crystal	symmetry	system	method	d(Mg–O) of the most stretched bond at tensile strain ε = 12.5% [angstrom]	d(Mg–O) of the most stretched bond at tensile strain ε = 15% [angstrom]
MgO	Fm-3m	in tension along [111], other stresses relaxed	r2SCAN	2.177	2.197